Within hybrid DFT (HSE06), Sn incorporated on the Si site in a-Si–N–O (40 at.% Si, 40 at.% N and 20 at.% O) (mean over sites) (remark: this method missed its lab check in oxides; a learned potential made the glass; often inside a band) is found to have an unrelaxed charge transition level from E_VBM, 0 → -1 in the 0 geometry of 4.70 eV, an unrelaxed charge transition level, energy below E_CBM, 0 → -1 in the 0 geometry of -0.02 eV, an unrelaxed charge transition level from E_VBM, -1 → -2 in the -1 geometry of 4.76 eV and an unrelaxed charge transition level, energy below E_CBM, -1 → -2 in the -1 geometry of -0.08 eV.
Within hybrid DFT (HSE06), Nb incorporated on the Ge site in a-Ge–O (33.3 at.% Ge and 66.7 at.% O) (mean over sites) (remark: this method missed its lab check; a learned potential made the glass) is found to have an unrelaxed charge transition level from E_VBM, 0 → +1 in the 0 geometry of 3.16 eV, an unrelaxed charge transition level, energy below E_CBM, 0 → +1 in the 0 geometry of 2.06 eV, an unrelaxed charge transition level from E_VBM, -1 → 0 in the -1 geometry of 3.00 eV and an unrelaxed charge transition level, energy below E_CBM, -1 → 0 in the -1 geometry of 2.23 eV.